Simulation summary

Crystal	Case	Functional	Remark	Result
transition-state structure for C diffusing into the Ru(0001) slab	1.7 C atoms/nm², between its most stable site up to 2.15 Å deep and that 2.15 to 4.3 Å deep	rev-vdW-DF2	-	largest atomic displacement in the host lattice 0.26 angstrom; host deformation energy 1.78 eV
transition-state structure for Si diffusing into Al3Sc(111) (Al/Sc termination)	1.1 Si atoms/nm², between its most stable site on the surface and that up to 2.15 Å deep	rev-vdW-DF2	the saddle leads to a state with a displaced host atom	largest atomic displacement in the host lattice 1.26 angstrom; host deformation energy 1.20 eV
interstitial N in the subsurface of Al-terminated θ-CuAl2(001)	1.4 N atoms/nm², most stable site up to 2.15 Å deep	rev-vdW-DF2	-	largest atomic displacement in the host lattice 0.23 angstrom; host deformation energy 0.34 eV
subsurface boron occupying an interstitial position in Ta(110)	1.6 B atoms/nm², most stable site up to 2.15 Å deep	rev-vdW-DF2	-	largest atomic displacement in the host lattice 0.73 angstrom; host deformation energy 1.39 eV
O/IrAl(110) (Al–Ir-terminated surface)	2.0 O atoms/nm², most stable site	rev-vdW-DF2	-	largest atomic displacement in the host lattice 0.12 angstrom; host deformation energy 0.18 eV
subsurface interstitial O under the Al-terminated γ-TiAl(110) surface	indices of the four-atom cell, 1.5 O atoms/nm², most stable site up to 2.15 Å deep	rev-vdW-DF2	-	largest atomic displacement in the host lattice 0.20 angstrom; host deformation energy 0.34 eV
O at a subsurface interstitial site of Al-terminated RuAl(100)	1.4 O atoms/nm², most stable site 2.15 to 4.3 Å deep	rev-vdW-DF2	-	largest atomic displacement in the host lattice 0.32 angstrom; host deformation energy 1.11 eV
transition-state structure for F diffusing into NiSi2(111) (Si termination)	2.0 F atoms/nm², between its most stable site on the surface and that up to 2.58 Å deep	rev-vdW-DF2	a whole plane shifted sideways, so it may depend on the slab's size	largest atomic displacement in the host lattice 0.51 angstrom; host deformation energy 1.73 eV
transition state for diffusion of C into the stepped Mo(321) surface	1.8 C atoms/nm², between its most stable site up to 2.15 Å deep and that 2.15 to 4.3 Å deep	rev-vdW-DF2	-	largest atomic displacement in the host lattice 0.43 angstrom; host deformation energy 1.69 eV
atomic O on the stepped Ir(211) surface	the most weakly bound atom of an adsorbed layer of 9.6 O atoms/nm² (7 per cell), with the others left on the surface, most stable site	rev-vdW-DF2	-	maximum host displacement Δr_max due to all O atoms in the cell 0.21 angstrom; elastic energy stored in the cell's host lattice by all its oxygen atoms 0.88 eV
transition state for diffusion of N into the Si-terminated MnP-type RhSi(011) surface	axes b < a < c, 1.3 N atoms/nm², between its most stable site up to 2.15 Å deep and that 2.15 to 4.3 Å deep	rev-vdW-DF2	a whole plane shifted sideways, so it may depend on the slab's size	largest atomic displacement in the host lattice 0.60 angstrom; host deformation energy 1.40 eV
subsurface C interstitial at the Si-terminated (112) surface of tetragonal WSi2	1.2 C atoms/nm², most stable site 2.15 to 4.3 Å deep	rev-vdW-DF2	a host atom moved far off its site	largest atomic displacement in the host lattice 1.25 angstrom; host deformation energy 2.82 eV